| formula | system | method | remark | log10 of the prefactor of the reaction from the adsorbed state in s⁻¹ at 250 °C | log10 of the first-order rate constant for reaction of the adsorbed species, in s⁻¹, at 250 °C |
|---|---|---|---|---|---|
| bare W(110) slab | reaction Ta(NtBu)(NMe2)3 → Ta(NtBu)(NMe2)2* + NMe2* (Ta(NtBu)(NMe2)3 = (tert-butylimido)tris(dimethylamido)tantalum) at a full inhibitor layer of butanethiol (bound by BuSH → C4H9* + S* + ½ H2; 2.7 per nm²), less one molecule per cell,, A = 1.48 nm², P = 10 Pa | transition-state theory on r2SCAN+rVV10 | not checked against measurements; a higher saddle may lie on the way; the inhibitors move aside, over an unknown barrier; with estimated vibrations | 13.1 | 9.9 |
| a-SiO₂ with an OH site density of 4.1 sites/nm² | reaction [C6H4N3]* + HfCl4 → Cl* + [C6H4N3]HfCl3 at a full inhibitor layer of benzotriazole (bound by benzotriazole + OH* → C6H4N3* + H2O; 2.1 per nm²), A = 1.45 nm², P = 10 Pa | transition-state theory on r2SCAN+rVV10 | not checked against measurements; an unconfirmed saddle; one patch of a glass that a learned potential made; the slab has a lower form; with estimated vibrations | 13.1 | -2.3 |
| OH- and NH-terminated β-Si₃N₄(0001) (6.0 OH/nm², 6.0 NH/nm²) | reaction Ru(cymene)(chd) → Ru(cymene)* + chd (Ru(cymene)(chd) = (1,3-cyclohexadiene)(p-cymene)ruthenium), A = 1.50 nm², P = 10 Pa | transition-state theory on r2SCAN+rVV10 | this method missed its lab check on sticking probabilities; a lower path may exist; from a constrained structure, not a true saddle; the slab has a lower form; with estimated vibrations | 13.1 | -19.7 |
| bare Ru(0001) slab | reaction [C5H9O2]* + HfCl4 → Cl* + [C5H9O2]HfCl3* at a full inhibitor layer of pivalic acid (bound by tBuCOOH → C5H9O2* + ½ H2; 3.8 per nm²), A = 1.57 nm², P = 10 Pa | transition-state theory on r2SCAN+rVV10 | not checked against measurements; from a constrained structure, not a true saddle; the top may be a constrained point on the way into the layer; with estimated vibrations | 12.6 | 2.5 |